Calculated properties

HgRuAs2 in R3m; GGA-PBEsol; D_calc 8.077 g/cm^3; mean nearest-neighbour (NN) spacing 2.389 angstrom; lattice constant a 3.994 angstrom; c 20.16 angstrom; average distance from the Hg site to its 4 nearest neighbors 2.647 angstrom